Simulation summary

Q: What does r2SCAN give for Pd4AuCuSn2 in No. 38?
A: The density of states within about 0.2 eV of the Fermi level is 0.422 states/eV per atom.

Task: estimate the r2SCAN result for TiMoSi2 in C2/m (on the lattice of TiNbSi2).
Answer: density of states within about 0.2 eV of the Fermi level 0.642 states/eV per atom, mean Fermi velocity 4.797 10⁵ m/s, Drude plasma energy (mean over directions) 5.580 eV and resistivity times mean free path, ρλ (mean over directions) 8.895 10⁻¹⁶ Ω m²

Q: What does vdW-DF-cx give for ScFeGa5 in No. 123?
A: The density of states within about 0.2 eV of the Fermi level is 0.444 states/eV per atom.

Q: What does PBEsol give for La2ZnGa3Al4 in No. 115?
A: The density of states within about 0.2 eV of the Fermi level is 0.436 states/eV per atom.

Q: What does mBEEF give for WC-type HfS in No. 187 ((11-20) in-plane biaxial strain of -1.2%)?
A: The density of states within about 0.2 eV of the Fermi level is 0.063 states/eV per atom, the energy relative to the unstrained cell is 4.486 meV/atom and the mean in-plane stress, positive in tension is -3.608 GPa.

Task: estimate the r2SCAN result for BaRuTe in No. 187.
Answer: density of states within about 0.2 eV of the Fermi level 1.131 states/eV per atom, Drude plasma energy (mean over directions) 4.431 eV, Drude plasma energy (in the basal plane) 5.394 eV, Drude plasma energy (along c) 0.844 eV, resistivity times mean free path, ρλ (mean over directions) 12.09 10⁻¹⁶ Ω m² and resistivity times mean free path, ρλ (in the basal plane) 8.180 10⁻¹⁶ Ω m²

Q: What does WC give for Ca2HfSe4 in No. 139?
A: The density of states within about 0.2 eV of the Fermi level is 0.071 states/eV per atom.

Task: estimate the TM result for Ta2IrPtCu2Al2 in No. 115.
Answer: density of states within about 0.2 eV of the Fermi level 0.399 states/eV per atom

Q: What does PBEsol give for VCrIr3Co3 in No. 187?
A: The density of states within about 0.2 eV of the Fermi level is 0.829 states/eV per atom, the spin polarisation near the Fermi level is 1.19 % and the largest spin moment on one atom is 0.433 μB.

Q: What does rev-vdW-DF2 give for Ga3NPAs in No. 156 (at a pressure of 5 GPa)?
A: The density of states within about 0.2 eV of the Fermi level is 0.087 states/eV per atom.

Task: estimate the PBEsol result for Cs2NaZnF6 in Fm-3m (remark: doubtful: the average over energy may be far from the value at the Fermi level itself, and can even change the other way).
Answer: density of states within about 0.2 eV of the Fermi level 0.954 states/eV per atom

Q: What does HISS give for Co2AlSi in No. 225 ((110) in-plane biaxial strain of +1.6%)?
A: The density of states within about 0.2 eV of the Fermi level is 0.190 states/eV per atom, the spin polarisation near the Fermi level is 16.25 %, the largest spin moment on one atom is 0.994 μB, the energy relative to the unstrained cell is 7.143 meV/atom and the mean in-plane stress, positive in tension is 6.511 GPa.